DFT results

r²SCAN+rVV10 gives an unsupported (011) thin film of polar orthorhombic HfO2 (space group Pmn21) with a thickness of 5 metal-atom layers (indexed on a 3.4 × 5.1 × 3.8 Å cell, at -3% biaxial strain, bare, faces named by its polarization as cut) (remark: not checked against measurements) a bulk energy change from the unstrained monoclinic (P21/c) phase to the parent crystal at the slab's strain of 192.7 meV per cation.